First-principles data

Compound  Space group  Case  Functional  Remark  Result
tetragonal Hf2MnRh(110)  P4/mmm, No. 123  8.9 Å film  HSE06  doubtful  workfunction 4.04 eV
trigonal NbMn8Ru3  P3m1, No. 156  neutral point defect V_Mn (site 1 of 4), 36-atom cell  r²SCAN  -  density of states N(E) averaged over approximately EF ± 0.4 eV 1.108 states/eV per atom
trigonal Zr2O  P-31m, No. 162  neutral point defect H_i, 27-atom cell, Zr-rich  HSE06  doubtful: it includes the strain energy of another functional's geometry  formation enthalpy -0.69 eV
tetragonal Cs3KTe2Cl8I4  P-4m2, No. 115  -  r²SCAN  -  harmonic average of the effective mass of holes over crystal directions 1.366 m0; median energy of optical excitations 4.980 eV
tetragonal La2RuAgC  P4/mmm, No. 123  neutral point defect La_i, 30-atom cell, from the pure elements  r²SCAN  -  formation enthalpy 4.15 eV
monoclinic Cd2ZnTe3  Pm, No. 6  neutral point defect V_Te (site 4 of 6), 24-atom cell, from the pure elements  r²SCAN  -  formation enthalpy 2.91 eV
trigonal PtAuGa2  P-3m1, No. 164  -  HSE06  -  density of states N(E) averaged over approximately EF ± 0.4 eV 0.303 states/eV per atom
A15 Nb3Pt  Pm-3n  -  r2SCAN+SOC  -  density of states N(E) averaged over approximately EF ± 0.4 eV 1.048 states/eV per atom
orthorhombic Sr2AgGa3  Fmmm, No. 69  point defect Zn_Ga (site 1 of 2), 1 in 18  r²SCAN  -  substitution energy E_sub 0.49 eV
tetragonal Zr2TiGeO8  I-4, No. 82  point defect Ga_Ge, 1 in 4  r2SCAN+rVV10  -  substitution energy E_sub 1.89 eV
rhombohedral Ba2NiGe  R3m, No. 160  -  HSE06  -  theoretical E_gap 0.00 eV
kappa-phase Zr9Mo4O3  -  point defect Hf_Zr (14-fold site), 1 in 18  BEEF-vdW  -  substitution energy E_sub -0.06 eV
tetragonal AgCuAl2Se4(100)  I-42m, No. 121  14.0 Å film  GGA-PBEsol  -  surface energy γ 0.95 J/m²
tetragonal Ta3Nb4(110)  I4/mmm, No. 139  11.6 Å film  BEEF-vdW  -  workfunction 4.80 eV
orthorhombic Na2SnICl3  Amm2, No. 38  -  HSE06  -  mixing energy relative to Na2SnI4 and Na2SnCl4 in the Cmmm structure -1.252 meV per atom
tetragonal Sc4HfRu(110)  P4/mmm, No. 123  9.0 Å film  HSE06  doubtful: it includes the strain energy of another functional's geometry  surface energy γ 1.53 J/m²
orthorhombic TiIr5  Cmmm, No. 65  neutral point defect V_Ir (site 3 of 3), 36-atom cell, Ir-rich  r2SCAN+D3(BJ)-ATM  -  formation enthalpy 2.59 eV
TaSnS2Se2  P-3m1  -  rSCAN  -  density of states N(E) averaged over approximately EF ± 0.4 eV 0.289 states/eV per atom
triclinic Ti2Pt2S6TeSe  P1, No. 1  -  HSE06+D3(BJ)  -  harmonic average of the effective mass of holes over crystal directions 0.624 m0
hexagonal Hf3Au2CuAl3(10-10)  P-62m, No. 189  11.6 Å film  r²SCAN  -  mean NN distance 2.615 Å; distance between the top and bottom atomic planes of the slab 10.05 Å; shortest nearest-neighbor distance 2.526 Å
tetragonal TiTa(110)  P4/mmm, No. 123  8.2 Å film  HSE06  doubtful: it includes the strain energy of another functional's geometry  surface energy γ 2.00 J/m²
rhombohedral Mg3Hf2  R-3m, No. 166  neutral point defect Mg_i, 35-atom cell  GGA-PBEsol  -  density of states N(E) averaged over approximately EF ± 0.4 eV 0.665 states/eV per atom
tetragonal La2AsSe  I41/amd, No. 141  point defect Sb_As, 1 in 8  GGA-PBEsol  -  substitution energy E_sub 0.85 eV
monoclinic Ba3Au2Ge4(110)  C2/m, No. 12  8.3 Å film  GGA-PBEsol  -  surface energy γ 0.72 J/m²
trigonal Ba5Sr2Au2  P-3m1, No. 164  -  MACE-MPA-0 (machine-learned potential)  -  V/N 52.2 Å^3/atom
orthorhombic MgHfTiO5  Cmc21, No. 36  -  MACE-MPA-0 (machine-learned potential)  -  formation enthalpy -3.31 eV/atom
rhombohedral TiMoS3Se  R3m, No. 160  -  rev-vdW-DF2  -  density of states N(E) averaged over approximately EF ± 0.4 eV 0.351 states/eV per atom
tetragonal Ba2Au3Sn4As  P-4m2, No. 115  neutral point defect Au_Sn (site 1 of 3), 30-atom cell  r²SCAN  -  mean radial displacement of the defect's first coordination shell (positive outward) 0.049 Å; maximum displacement of a host atom from its unrelaxed position 0.061 Å
Ca3Mg3In2Ga  -  slab cut parallel to the (10-10) plane, about 14 Å thick (on the ordered crystal's own axes)  WC  -  workfunction 2.53 eV
Sr3Al2Sn2  Immm  (100) surface, 6.7 Å film  HSE06  -  workfunction 3.11 eV
orthorhombic Hf2Zn2Ga(100)  Cmmm, No. 65  10.5 Å film  optB88-vdW  -  density of states N(E) averaged over approximately EF ± 0.2 eV 0.801 states/eV per atom
Zr3GaN  Cmcm  H substituting for N, 1 in 6  r²SCAN  -  density of states N(E) averaged over approximately EF ± 0.4 eV 0.600 states/eV per atom